## gas-phase oxygen transfer IrCp + N2O → IrOCp + N2
PBE0-D3(BJ)//ωB97X-D3(BJ) results
remark: the same calculation in ωB97M-V missed its lab check on transition metals' reaction enthalpies; strong spin-orbit coupling is left out
reaction enthalpy at 298 K: -446.0 kJ/mol

## the gas-phase protolysis InCl2F + HCl → InCl3 + HF
r2SCAN-D4//ωB97X-D3(BJ) results
reaction enthalpy at 298 K: -50.1 kJ/mol

## the gas-phase ligand exchange AlH(CH3CH(CH3)O)(CH3) + AlH3 → AlH2(CH3CH(CH3)O) + AlH2(CH3)
PW6B95-D3(BJ)//ωB97X-D3(BJ) results
remark: not checked against measurements
reaction enthalpy at 298 K: 2.6 kJ/mol

## exchange reaction ZrF4(g) + SiCl4(g) → ZrClF3(g) + SiCl3F(g)
r2SCAN-D4//ωB97X-D3(BJ) results
remark: not checked against measurements
reaction enthalpy at 298 K: -31.1 kJ/mol

## gas-phase oxidative addition of N2H4 to RuCl2(CO)2 to form Ru(NH2)2Cl2(CO)2
r2SCAN-D4//ωB97X-D3(BJ) results
remark: the same calculation in ωB97M-V missed its lab check on transition metals' reaction enthalpies
reaction enthalpy at 298 K: -109.1 kJ/mol

## gas-phase ligand exchange PtH(CH3)2Cp + BH3 → PtH2(CH3)Cp + BH2CH3
PBE0-D3(BJ)//ωB97X-D3(BJ) results
remark: not checked against measurements
reaction enthalpy at 298 K: -80.5 kJ/mol

## the gas-phase protolysis Ir(CH2CHCHCH2)Cp + N2H4 → Ir(CH2CHCHCH2)(NH2NH) + CpH
r2SCAN-D4//ωB97X-D3(BJ) results
remark: the same calculation in ωB97M-V missed its lab check on transition metals' reaction enthalpies
reaction enthalpy at 298 K: 133.2 kJ/mol

## exchange reaction GaH2(CH3)(g) + SiH4(g) → GaH3(g) + SiH3CH3(g)
ωB97M-V//ωB97X-D3(BJ) results
remark: not checked against measurements
reaction enthalpy at 298 K: -8.7 kJ/mol
Gibbs energy of reaction at 100 °C and 1 bar: -4.8 kJ/mol
Gibbs energy of reaction at 200 °C and 1 bar: -4.1 kJ/mol
Gibbs energy of reaction at 300 °C and 1 bar: -3.5 kJ/mol
Gibbs energy of reaction at 400 °C and 1 bar: -3.0 kJ/mol

## gas-phase oxidative addition of H2S to PtCl2(CO) to form PtH(SH)Cl2(CO)
ωB97M-V//ωB97X-D3(BJ) results
remark: this method missed its lab check on transition metals' reaction enthalpies; a species has a lower, rearranged form
reaction enthalpy at 298 K: -21.5 kJ/mol
Gibbs energy of reaction at 100 °C and 1 bar: 33.5 kJ/mol
Gibbs energy of reaction at 200 °C and 1 bar: 48.0 kJ/mol
Gibbs energy of reaction at 300 °C and 1 bar: 62.3 kJ/mol
Gibbs energy of reaction at 400 °C and 1 bar: 76.3 kJ/mol

## the gas-phase protolysis Ga(C2H5)3 + CH3CH2OH → Ga(CH3CH2O)(C2H5)2 + C2H6
PW6B95-D3(BJ)//ωB97X-D3(BJ) results
reaction enthalpy at 298 K: -97.8 kJ/mol

## reaction of NbF2I3 with HI to form NbFI4 and HF in the gas phase
PBE0-D3(BJ)//ωB97X-D3(BJ) results
remark: the same calculation in ωB97M-V missed its lab check on transition metals' reaction enthalpies
reaction enthalpy at 298 K: 32.1 kJ/mol

## gas-phase protolytic ligand exchange between HfCl4 and CH3CH(CH3)OH forming Hf(CH3CH(CH3)O)Cl3 and HCl
r2SCAN-D4//ωB97X-D3(BJ) results
remark: the same calculation in ωB97M-V missed its lab check on transition metals' reaction enthalpies
reaction enthalpy at 298 K: -8.6 kJ/mol

## reaction of RuOF4 with CH3OH to form RuO(CH3O)F3 and HF in the gas phase
ωB97M-V//ωB97X-D3(BJ) results
remark: this method missed its lab check on transition metals' reaction enthalpies
reaction enthalpy at 298 K: -49.0 kJ/mol
Gibbs energy of reaction at 100 °C and 1 bar: -43.8 kJ/mol
Gibbs energy of reaction at 200 °C and 1 bar: -42.6 kJ/mol
Gibbs energy of reaction at 300 °C and 1 bar: -41.5 kJ/mol
Gibbs energy of reaction at 400 °C and 1 bar: -40.6 kJ/mol

## exchange reaction InF3(g) + SiH2I2(g) → InF2I(g) + SiH2FI(g)
PW6B95-D3(BJ)//ωB97X-D3(BJ) results
remark: not checked against measurements
reaction enthalpy at 298 K: -150.8 kJ/mol

## exchange reaction RuOF4(g) + SiH2I2(g) → RuOF3I(g) + SiH2FI(g)
r2SCAN-D4//ωB97X-D3(BJ) results
remark: not checked against measurements
reaction enthalpy at 298 K: -124.1 kJ/mol

## reaction of Si(CH3)4 with HBr to form SiBr(CH3)3 and CH4 in the gas phase
PBE0-D3(BJ)//ωB97X-D3(BJ) results
reaction enthalpy at 298 K: -111.4 kJ/mol

## gas-phase oxidative addition Ir(C2H4)Cp + CH4 → IrH(C2H4)(CH3)Cp
r2SCAN-D4//ωB97X-D3(BJ) results
remark: the same calculation in ωB97M-V missed its lab check on transition metals' reaction enthalpies
reaction enthalpy at 298 K: -102.4 kJ/mol

## gas-phase ligand exchange Rh(C2H4)2(acac) + SiH2Cl2 → Rh(C2H4)2Cl + SiH2ClOC(CH3)(CHC(CH3)(O)), acac: acetylacetonate
r2SCAN-D4//ωB97X-D3(BJ) results
remark: not checked against measurements
reaction enthalpy at 298 K: 76.2 kJ/mol

## gas-phase silylation Ir(Me-amd)(CO)2 + Si2H6 → Ir(SiH3)(CO)2 + SiH3N(C(CH3)(NCH3))(CH3), Me-amd: N,N'-dimethylacetamidinate
r2SCAN-D4//ωB97X-D3(BJ) results
remark: not checked against measurements
reaction enthalpy at 298 K: 70.9 kJ/mol

## gas-phase insertion Ti(CH3)2Cp2 + SiH2 → Ti(SiH2CH3)(CH3)Cp2
PW6B95-D3(BJ)//ωB97X-D3(BJ) results
remark: the same calculation in ωB97M-V missed its lab check on transition metals' reaction enthalpies
reaction enthalpy at 298 K: -291.2 kJ/mol

## gas-phase reaction Hf(CH3O)3Cp + SiH(OSiH3)3 → HfH(CH3O)2Cp + Si(OCH3)(OSiH3)3, second reactant: a molecular model of a hydride; surface modeled: silica
r2SCAN-D4//ωB97X-D3(BJ) results
remark: not checked against measurements
reaction enthalpy at 298 K: 32.3 kJ/mol

## gas-phase insertion Pt(CH3)3Cp + SiHCl → Pt(SiHClCH3)(CH3)2Cp
r2SCAN-D4//ωB97X-D3(BJ) results
remark: the same calculation in ωB97M-V missed its lab check on transition metals' reaction enthalpies
reaction enthalpy at 298 K: -347.6 kJ/mol

## reaction of SiF2(NH2)2 with NH3 to form SiF(NH2)3 and HF in the gas phase
PW6B95-D3(BJ)//ωB97X-D3(BJ) results
reaction enthalpy at 298 K: 92.0 kJ/mol

## gas-phase abstraction Ru(CH3)Cp(CO)2 + O → Ru(CH2)Cp(CO)2 + OH
PBE0-D3(BJ)//ωB97X-D3(BJ) results
remark: the same calculation in ωB97M-V missed its lab check on transition metals' reaction enthalpies
reaction enthalpy at 298 K: -20.2 kJ/mol